r²SCAN+D3(BJ) gives titanium molybdenum sulfide (TiMoS₄) (Cm, monoclinic) a mean spacing of neighbouring layers of 5.973 Å.
DFT-r2SCAN gives Fe6Co2N (I4/mmm) an a of 5.733 Å, a length of lattice vector c of 6.116 Å, a theoretical density of 7.716 g/cm3, a mean nearest-neighbour (NN) spacing of 2.046 Å and a shortest interatomic distance d_min of 1.820 Å.
rVV10 predicts that a sheet of InAlCl6 (C2) (1 layer) has a formation enthalpy of -1.44 eV/atom.
evGW0@r²SCAN gives ordered Hf₀.₅Zr₀.₅O₂ (I4₁md, tetragonal) a theoretical largest gap near E_F of 6.215 eV and a theoretical HOMO-LUMO energy gap ΔE_HL of 6.215 eV.
HISS predicts that the (100) surface of Ti6C2N (P42/mnm) (9.9 Å film) has a theoretical E_g of 0.00 eV.
DFT-PBEsol gives the Ge_Al defect (next to 8 Al and 4 Cu) in CuAl₄ intermetallic (I4/mmm, tetragonal) (12.5% Ge substitution) a N(E) within ~0.4 eV of E_F of 0.347 states/eV per atom.
rVV10 predicts that magnesium gallium arsenide (MgGaAs) (C2, monoclinic) has a volume of 23.7 Å³/atom.
DFT-r2SCAN predicts that the (0001) surface plane of PtAg intermetallic (R3̄m, rhombohedral) (9.4 Å thick film) has a N(E) within ~0.2 eV of E_F of 0.671 states/eV per atom.